| Crystal | System | Theory | Al 2p3/2 core-level shift with respect to the substrate line [eV] | Al 2p3/2 BE shift from the substrate line (initial-state part only) [eV] | Final-state (screening) contribution to the Al 2p3/2 binding energy shift from the substrate line [eV] |
|---|---|---|---|---|---|
| clean (0001)-oriented α-Al2O3 surface | surface Al atom (bonded to 3 O, and to O of the adsorbate; 0.3 Å above the adsorbate-free surface's top heavy atom) beside intact adsorbed acetone, at a coverage of 0.73/nm² | r2SCAN ΔSCF on r2SCAN+rVV10 geometries | -0.22 | -0.64 | 0.42 |